Calculated properties

Crystal & Symmetry & Theory & Result & measured \\
\hline
trigonal Cu₄Ga₄S₃Se₅ & P3m1, #156 & PBE+D3(BJ) & mass per unit volume 5.062 g/cm^3; nearest-neighbor distance averaged over all atoms 2.368 Å; lattice parameter a 3.794 Å; lattice parameter c 26.95 Å; average distance from the Cu site to its 4 nearest neighbors 2.329 Å & - \\
orthorhombic AgCoSn₂ & Pmn2₁, #31 & PBEsol & mass per unit volume 9.117 g/cm^3; nearest-neighbor distance averaged over all atoms 2.594 Å; lattice parameter a 3.876 Å; b-axis length 6.241 Å; lattice parameter c 6.087 Å; average distance from the Sn site to its 8 nearest neighbors 2.851 Å & - \\
AlSb & F-43m & PBEsol & mass per unit volume 4.208 g/cm^3; nearest-neighbor distance averaged over all atoms 2.671 Å; lattice parameter a 6.169 Å; average distance from the Sb site to its 4 nearest neighbors 2.671 Å & density = 4.28 g/cm³, a = 6.136 Å (sphalerite, 298 K) \\
tetragonal FeNi₃ & I4/mmm, #139 & PBEsol & mass per unit volume 9.101 g/cm^3; nearest-neighbor distance averaged over all atoms 2.464 Å; lattice parameter a 3.484 Å; lattice parameter c 6.970 Å; minimum distance from Ni to any other atom 2.464 Å & - \\